Simulation summary

[DFT (PBE)] rhombohedral FeRuBi2O6 (space group No. 146), platinum dopant on a ruthenium site (Pt_Ru), 1 out of 4 (remark: not the ground state): maximum local spin moment = 3.440 Bohr magnetons
[PW91] monoclinic VHfO4 (space group No. 7), (010) surface, 4.9-Å-thick slab: maximum local spin moment = 0.952 Bohr magnetons
[WC] monoclinic Zr2CoNaF11 (space group No. 12): maximum local spin moment = 2.693 Bohr magnetons
[PBE+U] rutile-type CoF2, (001) surface, 8.0-Å-thick slab: maximum local spin moment = 2.773 Bohr magnetons
[DFT (PBEsol)] trigonal CeY2H9 (space group No. 164): maximum local spin moment = 0.825 Bohr magnetons
[DFT (PBE)] MnTe2 (space group Pa-3), (001) surface, 6.3 Å film: maximum local spin moment = 3.210 Bohr magnetons
[DFT (PBEsol)] Mg4TiSiO8 (space group P3m1), F substituting for O (site 1 of 4), 6.25% F: maximum local spin moment = 0.615 Bohr magnetons
[DFT (PBE)] TiBr3, two-dimensional crystal: maximum local spin moment = 0.871 Bohr magnetons
[DFT (PBEsol)] cubic HgV6Ge (space group No. 200): maximum local spin moment = 0.058 Bohr magnetons
[DFT (PBEsol)] trigonal NiMnSeTe (space group No. 156), (11-20) surface, 5.8-Å-thick slab: maximum local spin moment = 3.717 Bohr magnetons
[HSE06+D3(BJ)] CaIrO3 (space group Cmcm) (remark: doubtful): maximum local spin moment = 0.481 Bohr magnetons
[DFT (PBEsol)] orthorhombic VTiO4 (space group No. 31), (100) surface, 5.6-Å-thick slab: maximum local spin moment = 0.647 Bohr magnetons